Simulation summary

the Bi₃O₂S₃ (001) surface (space group I4/mmm) was studied in r²SCAN+rVV10, where its E_vac − E_VBM equals 4.74 eV.